Simulation summary

At the r²SCAN+D3(BJ) level, Mo4WS4Se6 (Cm) shows a volume per atom of 20 A^3/atom.